When CH3C(CH2)CH3* → CH3C(CH)CH3* + H* on the Si-terminated (10-11) surface of hexagonal MoSi2 is calculated with rev-vdW-DF2, the stretched C-H bond length in the TS geometry (bond breaking) is 1.60 angstrom, the ν‡ (magnitude of the imaginary frequency, fixed slab) is 1038 cm-1, the net charge on the adsorbate at the saddle point (Bader partitioning) is -1.47 e and the ZPE correction to Ea,fwd is -0.16 eV. We ran r2SCAN+rVV10 on the reaction Hf-N-H* + SiH2Cl2 → Hf-N-SiH2Cl* + HCl (next cycle's ligand exchange; following N-H* + HfCl4 → N-HfCl3* + HCl and then N-HfCl3* + NH3 → N-HfCl2(NH2)* + HCl and then N-HfCl2(NH2)* + NH3 → N-HfCl(NH2)2* + HCl and then N-HfCl(NH2)2* + NH3 → N-Hf(NH2)3* + HCl; the grafted Hf is bonded to one N and two NH2 of the surface) on beta-Si3N4 (0001) surface, 6.0 NH2/nm² + 6.0 NH/nm² (1.50 nm² slab cell) (remark: other bonds change too; the saddle covers only part of the step) and found that its zero-point energy correction to the activation energy from the adsorbed state is -0.01 eV and its zero-point energy correction to the transition-state energy relative to the separated reactants is 0.07 eV. When a Ga atom (bonded to 4 O; 2.93 Å from the defect) at an O vacancy (charge 0; the missing O was bonded to 1 In, 1 Ga and 1 Zn; nearest metals In at 1.1 Å, Zn at 1.8 Å, Ga at 2.9 Å, Zn at 3.1 Å and Zn at 3.3 Å) in amorphous In-Ga-Zn oxide (In:Ga:Zn = 1:1:4) is calculated with HSE06 on r2SCAN geometries (remark: such values missed their lab check; a learned potential made the glass), the ⁷¹Ga C_Q is 24.3 MHz. We ran DFT (PBEsol) on rutile TiO2 with 1 Ti replaced by Ba and 2 by Ta in a supercell of 16 formula units (lowest in energy of the configurations sampled, zero-stress P1 structure, undistorted rutile axes a ≤ b, monodomain at 0 K with strain held fixed) (remark: the same calculation in r2SCAN+rVV10 missed its lab check; the rutile cell is partly reconstructed; the rutile cell can't hold a distortion that may lower it; the cell is polar, so this may be a frozen ferroelectric's response; undoped rutile TiO2 comes out much too soft) and found that its lowest principal value of the static dielectric constant κ is 36.3, its second-largest eigenvalue of the total (electronic + ionic) dielectric tensor is 169 and its largest principal component of the total (electronic + ionic) static dielectric tensor is 199. We ran DFT (r2SCAN) on an O atom (neighbours Ga at 1.79 Å (which has 4 O), Ga at 1.98 Å (5 O), Ga at 1.98 Å (5 O); 2.69 Å from the defect) at interstitial H (charge -1; as H on metal; nearest metals Ga at 1.7 Å, Ga at 1.8 Å, Ga at 3.2 Å, Ga at 3.3 Å and Ga at 3.6 Å) in Ga-Zn-O in the amorphous phase (Ga:Zn at. ratio 2:1) (remark: not checked against measurements; a learned potential made the glass; usually not the lowest form at this charge; includes a lasting rearrangement of the glass; without the cell's charged background, about 0.2 eV higher per unit of positive charge; with the core hole its sign may differ) and found that its ΔEB(O 1s, initial state) with respect to the pristine-film O average is 0.11 eV and its initial-state O 1s core-level binding energy shift relative to the same atom in the defect-free structure is -0.82 eV. When an O atom (bonded to 1 In, 1 Ga and 2 Zn; 3.25 Å from the defect) at an O vacancy (charge 0; the missing O was bonded to 1 In, 1 Ga and 2 Zn; nearest metals Ga at 1.5 Å, Zn at 1.8 Å, In at 2.3 Å, Zn at 2.6 Å and Ga at 3.4 Å) in amorphous phase of InGaZnO4 (270 K/ps quench) is calculated with LAK on r2SCAN geometries (remark: such values missed their lab check; a learned potential made the glass; the structure isn't a minimum in HSE06; includes a lasting rearrangement of the glass), the ¹⁷O C_Q is 3.07 MHz. We ran PBE0-D3(BJ)//ωB97X-D3(BJ) on the gas-phase dissociative ionization e⁻ + SOBr2 → SBr2 + O⁺ + 2 e⁻ (remark: not checked against measurements) and found that its 0 K thermochemical threshold energy is 18.06 eV. We ran HSE06-D3(BJ)//r2SCAN+rVV10 on the reaction N-H* + HfCl4 → N-HfCl3* + HCl (first ligand exchange) on (101)-oriented SiO2 in the α-cristobalite phase with a surface NH2 concentration of 4.9/nm² (1.63 nm² slab cell) (remark: r2SCAN+rVV10 missed its lab check on barriers; the surface is metastable, as it has a lower form) and found that its forward reaction barrier from the adsorbed state is 1.20 eV, its ETS relative to separated reactants is -0.61 eV, its reverse activation energy from the adsorbed products is 0.09 eV and its overall reaction barrier, maximum energy rise from any state to a subsequent state, including product desorption is 1.43 eV. When La:ZrO2 in the antipolar Pbca phase, 12.5 cation% La, with compensating V_O on 3.12% of O sites (fully relaxed, single Zr28La4O62 SQS) is calculated with r2SCAN+rVV10, the mean atomic charge of La from Bader analysis is 2.15 e, the mean atomic charge of Zr from Bader analysis is 2.68 e and the mean atomic charge of O from Bader analysis is -1.35 e. When Ta occupying Ru sites at a symmetric tilt boundary in CsCl-type RuAl (Σ = 5, boundary plane (310), tilt axis [001]) (solute coverage 1.18 atoms/nm²) is calculated with PBEsol + Landauer transport (remark: the same calculation in r2SCAN missed its lab check on pure metals' clean boundaries; may not be converged), the increase in resistance-area product over the clean boundary is 0.080 fΩ m², the RA is 2.33 fΩ m², the average reflection probability R is 75.3 % and the Landauer–Büttiker conductance per unit area is 0.3235 ×10¹⁵ S/m². When N_O in rutile GeO2 (space group P42/mnm) (charge 0, spin 1/2, about C2v symmetry, nucleus: Ge with 6 O at 1.88 to 1.91 Å, 4.35 Å from the atom with the most spin) is calculated with r2SCAN on HSE06 geometries (remark: the isotropic part lacks core polarization), the isotropic component of the germanium-73 hyperfine tensor is 1.49 MHz and the anisotropic ⁷³Ge hyperfine coupling constant b (A∥ = a + 2b) is 0.04 MHz. We ran harmonic transition-state theory on r2SCAN+rVV10//rev-vdW-DF2 on O loss from adsorbed MoO(NH) to give Mo(NH)* and O* on β-Mo2N(001) with Mo/N termination (remark: the same calculation in rev-vdW-DF2 missed its lab check on barriers; the program warned about an electronic state; the saddle has no imaginary mode on a rigid slab) and found that its log10 of the site-normalized backward rate constant in s⁻¹ at unit coverages, 300 °C is 8.5. We ran r2SCAN on r2SCAN+rVV10 geometries on a Pca2_1 ZrO2 (100) slab in vacuum (2 cation layers) (polar axis: c, adsorbed H2O: 2 per face, cell area: 26 Å²) (remark: not checked against measurements; sensitive to the arrangement of H) and found that its absolute vacuum-level difference between the two surfaces is 0.00 eV. When the reaction Y-O + H2O → Y-OH + H-O of one molecule with one Y-O bond in a-Y2Si2O7 (3-bond average, typical sites) is calculated with PBE0-D3(BJ) on r2SCAN+rVV10 geometries (remark: barely checked against measurements; a learned potential made the glass; probably about 0.2 eV too low, to judge by coupled cluster on molecules; the search is unsure in glasses with a metal; many such bonds gave no path; at some sites the attacked bond doesn't fully break; at some sites the H passes by way of another atom), the TS energy (relative to the isolated molecule and bare glass) is 0.73 eV. We ran r2SCAN+rVV10//rev-vdW-DF2 on the Ti(C6H6)* ⟶ Ti* + C6H6* dissociation on the Al-terminated (110) facet of Al3Ti (remark: the same calculation in rev-vdW-DF2 missed its lab check; the saddle has no imaginary mode on a rigid slab) and found that its Ea from the adsorbed reactant is 2.24 eV. We ran scalar-relativistic r2SCAN on a single gas-phase pair of neutral Al and Hg atoms (lowest electronic state obtained, classical binary collision, repulsive part of the potential only, energy in the centre-of-mass frame) (remark: not checked against measurements) and found that its momentum-transport cross section for collisions at 100 eV is 4.09 Å², its momentum-transport cross section for collisions at 300 eV is 2.52 Å², its momentum-transport cross section for collisions at 1000 eV is 1.30 Å² and its momentum-transport cross section for collisions at 3000 eV is 0.652 Å². When an O atom (bonded to 2 In and 2 Zn; 3.60 Å from the defect) at interstitial H (charge +1; as a hydroxyl; nearest metals Zn at 2.5 Å, Zn at 2.6 Å, In at 2.8 Å, Zn at 2.9 Å and Zn at 3.0 Å) in amorphous In-Ga-Zn oxide (In:Ga:Zn = 2:1:2) is calculated with HSE06 on r2SCAN geometries (remark: such values missed their lab check; a learned potential made the glass), the ¹⁷O C_Q is -1.86 MHz. When F on O's site in amorphous In-Ga-Zn oxide (In:Ga:Zn = 1:2:1) (at an O site originally bonded to Zn at 1.99 Å, In at 2.16 Å, Ga at 2.18 Å, In at 2.23 Å, Fermi level at the conduction band minimum, against ½F2 and ½O2) is calculated with DFT (r2SCAN) (remark: a learned potential made the glass; not checked against measurements; one site in one model; includes a lasting rearrangement of the glass), the formation energy in charge state -1 is 0.19 eV. We ran DFT (r2SCAN) on Sc on Mg's site in MgO (space group Fm-3m) (charge +1) and found that its Sc-O bond length (6 nearest O atoms) is 2.10 angstrom and its k_stretch(Sc–O) for the 6 nearest O atoms is 4.1 eV/Å². When atomic I adlayer on Si-terminated Mo3Si(110) (simulation cell of 1.35 nm² in the surface plane) is calculated with rev-vdW-DF2, the φ (coverage 0.7 nm⁻²) is 4.83 eV, the average QTAIM (Bader) charge per adsorbate at 0.7 nm⁻² is -0.37 e, the φ (coverage 1.5 nm⁻²) is 4.89 eV, the average QTAIM (Bader) charge per adsorbate at 1.5 nm⁻² is -0.36 e, the φ (coverage 4.4 nm⁻²) is 4.90 eV and the average QTAIM (Bader) charge per adsorbate at 4.4 nm⁻² is -0.34 e. When RhF3 (space group R-3c) is calculated with r2SCAN+rVV10//rev-vdW-DF2 (remark: not checked against measurements), the harmonic-phonon reaction enthalpy for formation from solid Rh and F2 gas (298 K, 1 bar) is -1.820 eV atom⁻¹. We ran r2SCAN+rVV10 with PBEsol's Born charges and ε∞ on perovskite CaHfO3 ((001) film at +1% biaxial strain, space group P21/m, pseudocubic axes a ≤ b, single domain at 0 K and fixed strain) (remark: not checked against measurements) and found that its ΔD/(ε0 ΔE) normal to the film between E = ±1 MV/cm is 22.4, its induced out-of-plane polarisation at a field of 1 MV/cm is 1.90 μC cm⁻² and its electrostatic energy density stored at 1 MV/cm along the film normal is 0.95 J/cm³. When rock salt YTe (r2SCAN-optimized geometry) is calculated with r2SCAN + spin-orbit coupling (remark: without dispersion, so weakly bound layers or chains may lie too far apart; the lattice has imaginary phonons at 295 K in one or more functionals), the vF (Fermi-surface average) is 8.34 ×10⁵ m/s. We ran PBEsol + defect scattering theory on interstitial Rh in CoSi2 (space group Fm-3m) (remark: not checked against measurements) and found that its residual resistivity increase per at.% of defects, dilute limit is 5.97 μΩ cm per at.%. When a freestanding (10-10)-oriented α-Al2O3 (corundum structure, R-3c) film 12 cation layers thick (4.8 x 4.8 x 13.0 Å reference cell for hkl, uncovered surfaces) is calculated with r2SCAN+rVV10 (remark: this method missed its lab check), the interlayer relaxation between cation layers 1 and 2 relative to the bulk (numbered from the surface, averaged over both faces) is 0.2 %, the interlayer relaxation between cation layers 2 and 3 relative to the bulk (numbered from the surface, averaged over both faces) is 7.1 %, the interlayer relaxation between cation layers 3 and 4 relative to the bulk (numbered from the surface, averaged over both faces) is -3.4 %, the interlayer relaxation between cation layers 4 and 5 relative to the bulk (numbered from the surface, averaged over both faces) is 2.4 %, the interlayer relaxation between cation layers 5 and 6 relative to the bulk (numbered from the surface, averaged over both faces) is -1.2 % and the interlayer relaxation between cation layers 6 and 7 relative to the bulk (numbered from the surface, averaged over both faces) is 0.9 %. When the reaction [C2H3O2]* + Hf(OtBu)4 → OtBu* + [C2H3O2]Hf(OtBu)3* (Hf(OtBu)4 = tetrakis(tert-butoxo)hafnium) at a full inhibitor layer of acetic acid (bound by AcOH + OH* → C2H3O2* + H2O; 6.7 per nm²) on a-HfO2 with a surface OH coverage of 6.7 per nm² (lateral cell area: 1.19 nm²) is calculated with optB88-vdW//r2SCAN+rVV10 (remark: not checked against measurements; crowded by its periodic images; from a constrained structure, not a true saddle; one patch of a glass that a learned potential made; other bonds change too), the transition-state energy relative to the adsorbed state is 2.10 eV. We ran r2SCAN+rVV10//rev-vdW-DF2 on the bond scission of adsorbed CH2CHCH2O that gives CH2CHCHO* and H* on copper (111) (remark: not checked against measurements) and found that its reaction energy with each species adsorbed separately is 0.06 eV. We ran rev-vdW-DF2 on the reaction Co(iPr-amd)2* + H* → Co(iPr-amd)* + HiPr-amd* on Al/Co-terminated CoAl(110) (HiPr-amd: N,N'-diisopropylacetamidine, iPr-amd: N,N'-diisopropylacetamidinate) (remark: this method puts whole depositions too far uphill; the program warned about an electronic state) and found that its reaction energy with each species adsorbed separately is -0.67 eV. When polar orthorhombic (Pca21) HfO2 with Mg on 9.38% of the cation sites and compensating vacancies on 4.69% of the O sites (zero stress, single Hf29Mg3O61 SQS, single domain, axis 1 ∥ long axis, axis 3 ∥ P (fluorite reference)) is calculated with hybrid DFT (HSE06) (remark: not checked against measurements; uncertain, as one strain is very soft), the piezoelectric coefficient d31 is 1.0 pm/V, the piezoelectric coefficient d32 is -1.9 pm/V, the piezoelectric coefficient d15 is 2.6 pm/V and the piezoelectric coefficient d24 is 14.0 pm/V. When a Ga atom (with a share of the trapped electrons; neighbours O at 1.86, 1.88 and 1.89 Å; nearest metal In at 2.74 Å; 1.31 Å from the defect) at an O vacancy holding one H (charge -1; as H on metal; the missing O was bonded to 3 In and 1 Ga; nearest metals Ga at 1.3 Å, In at 1.7 Å, In at 2.6 Å, In at 2.6 Å and In at 3.7 Å) in In-Ga-O in the amorphous phase (In:Ga at. ratio 3:1) is calculated with r2SCAN ΔSCF (remark: not checked against measurements; a learned potential made the glass; metals trap two of the electrons, and in HSE06 such forms are almost never as stable as charge +1; without the cell's charged background, about 0.2 eV higher per unit of positive charge), the Ga 2p XPS binding energy shift vs. the mean over Ga atoms in the defect-free film is -0.11 eV. When gaseous Mo(dmae) (name: (2-dimethylaminoethoxo)molybdenum) is calculated with ωB97M-V//ωB97X-D3(BJ), the ground state multiplicity M is 6. When one N atom replacing one O atom in amorphous In-Ga-Zn oxide (In:Ga:Zn atomic ratio 2:3:1) (O site, d(O–Ga) = 1.94, 2.06 Å and d(O–In) = 2.23, 2.37 Å in the pristine structure) is calculated with HISS (remark: a learned potential made the glass; not checked against measurements, and a related check on crystals missed; one site in one model), the E_CBM - E(+/-) is 1.10 eV and the E(+/-) - E_VBM is 2.38 eV.